Simulation summary

With DFT (r2SCAN), we obtain for monoclinic Pd₇Pb₈ [P2/m] a mean interatomic distance between lead and its 5 nearest neighbouring atoms of 2.871 Å.
Calculations on triclinic Cs₂SnPbSe₆ [P1] with DFT (r2SCAN) yield a mean interatomic distance between lead and its 5 nearest neighbouring atoms of 2.750 Å.
Calculations on monoclinic Pd₇Sn₇Pb [Pm] with DFT (r2SCAN) (remark: doubtful: the cells may differ in a second way, such as a distortion that only some of them made, so their differences needn't come from the stated change) yield a mean interatomic distance between lead and its 5 nearest neighbouring atoms of 2.846 Å.